DFT results

At the PBE0-D3(BJ)//ωB97X-D3(BJ) level, the PBr₂ + H⁺ + 2e⁻ channel in the electron ionization of gas-phase PHBr₂ (remark: not checked against measurements) shows a thermochemical onset at 0 K of 16.54 eV.